DFT results

Crystal, Case, Method, Remark, Result
H_i near the a-Al2O3/a-InGa3Zn2O8 interface, "2.4 Å into the amorphous Al2O3 from interface 2, bonded to 1 O at charge +1, bonded to 2 Al at charge -1", DFT-r2SCAN, one site in one model; a metastable level in HSE06; the same calculation in HSE06 missed its lab check, 0/-1 trap level above the valence band edge of amorphous InGa3Zn2O8 1.55 eV
"near-interfacial V_O in an amorphous HfO2/InGa3Zn2O8 bilayer, both layers amorphous", "1.0 Å into the amorphous HfO2 from interface 1, at a site bonded to 3 Hf", TASK, one site in one model; one charge is only metastable; the same calculation in HSE06 missed its lab check, +1/0 trap level above the valence band edge of amorphous InGa3Zn2O8 3.48 eV